DFT results

(111)-oriented FeK2NaO3 surface (space group No. 67), terminated by KNa over O and, on the other side, terminated by K over O by r²SCAN+U → average surface energy 0.66 J m-2, ESS − EV (filled surface states) 0.50 eV, offset of the empty surface band minimum below the bulk CBM 1.65 eV, mean tensile surface stress τ (in-plane average) 0.2 N/m
YZn5 (space group P6/mmm), (10-10) surface, ending in YZn over Zn and, on the other side, ending in Zn over 2 Zn by r2SCAN → average surface energy 1.33 J m-2, mean tensile surface stress τ (in-plane average) 1.0 N/m
Zr5Sn3Se (space group P63/mcm), (0001) surface, ending in ZrSe (out of Zr2Se) over Zr3Sn3 and, on the other side, ending in Zr (out of Zr2Se) over Zr3Sn3 by r2SCAN → average surface energy 1.44 J m-2, mean tensile surface stress τ (in-plane average) 1.0 N/m
(0001)-oriented CrGe3La surface (space group No. 194), terminated by LaGe3 over Cr and, on the other side, terminated by Cr over LaGe3 and Cr by r2SCAN → average surface energy 1.05 J m-2, mean tensile surface stress τ (in-plane average) -0.1 N/m
(103)-oriented BiSbSe3 surface (space group No. 62), terminated by Se (out of BiSbSe) over Sb, Se, Bi, Se and Se and, on the other side, terminated by Se over Se, Se, BiSb (out of BiSbSe) and BiSbSe by r²SCAN+rVV10 → average surface energy 0.25 J m-2, offset of the empty surface band minimum below the bulk CBM 0.19 eV, mean tensile surface stress τ (in-plane average) 0.2 N/m
CaMnIrGe2 (space group I-4m2), (103) surface, ending in Ir over Ge and, on the other side, ending in Mn over Ge by r2SCAN → average surface energy 1.11 J m-2, mean tensile surface stress τ (in-plane average) 0.0 N/m
(10-10)-oriented Ga2MgPd2Sc surface (space group No. 164), terminated by a half-occupied layer of PdGa over ScMg and, on the other side, terminated by a half-occupied layer of PdGa over PdGa by r2SCAN → average surface energy 1.54 J m-2, mean tensile surface stress τ (in-plane average) 1.0 N/m
(01-12)-oriented BiMg2MnO6 surface (space group No. 146), terminated by 2 O over Bi and, on the other side, terminated by O over O and Mg by r2SCAN → average surface energy 0.88 J m-2, mean tensile surface stress τ (in-plane average) 1.7 N/m
(100)-oriented CaCu4P3 surface (space group No. 123), terminated by CaCu2P over Cu2P2 and, on the other side, terminated by Cu2P2 over CaCu2P by r2SCAN → average surface energy 1.05 J m-2, mean tensile surface stress τ (in-plane average) 1.0 N/m
Na2MgCl4 (space group Pbam), (010) surface, ending in Na over Cl and, on the other side, ending in Cl over Mg by r2SCAN → average surface energy 0.28 J m-2, ESS − EV (filled surface states) 0.61 eV, mean tensile surface stress τ (in-plane average) 0.2 N/m
(111)-oriented Mn2Te4Zn surface (space group No. 227), terminated by Mn over Zn and, on the other side, terminated by Zn over 3 Te by r²SCAN+rVV10 → average surface energy 0.59 J m-2, mean tensile surface stress τ (in-plane average) -0.3 N/m
(001)-oriented Ir2Mg2PtY3Zn surface (space group No. 38), terminated by a half-occupied layer of Zn over 2 Mg and, on the other side, terminated by a half-occupied layer of Zn over 2 Y by r2SCAN → average surface energy 1.27 J m-2, mean tensile surface stress τ (in-plane average) 1.6 N/m
(0001)-oriented Cu2La surface (space group No. 191), terminated by 2 Cu over La and, on the other side, terminated by La over 2 Cu by r2SCAN → average surface energy 1.14 J m-2, mean tensile surface stress τ (in-plane average) 0.4 N/m
(100)-oriented AlB2Ir5Mg2 surface (space group No. 127), terminated by B over Ir and, on the other side, terminated by Mg over Ir by r2SCAN → average surface energy 2.36 J m-2, mean tensile surface stress τ (in-plane average) 1.5 N/m
(211)-oriented Al2La5Ru3 surface (space group No. 199), terminated by 2 La over La and, on the other side, terminated by La over La and LaAl by r2SCAN → average surface energy 0.98 J m-2, mean tensile surface stress τ (in-plane average) 0.9 N/m
(001)-oriented AuCoNSr2 surface (space group No. 123), terminated by Sr2N over CoAu and, on the other side, terminated by CoAu over Sr2N by r2SCAN → average surface energy 1.11 J m-2, mean tensile surface stress τ (in-plane average) 1.1 N/m